Simulation summary

## Ca2FeAlO5 [Ima2], wavelength: 589
HSE06 with independent particles, at long wavelengths results
long-wavelength refractive index (HSE06-IPA): 1.86
Δn(ω→0) (IPA on HSE06 bands): 0.087
measured: refractive index = 2.01 (brownmillerite)

## Cs2MoS4 [Pnma], wavelength: 405
HSE06 with independent particles, at long wavelengths results
long-wavelength refractive index (HSE06-IPA): 2.21
Δn(ω→0) (IPA on HSE06 bands): 0.015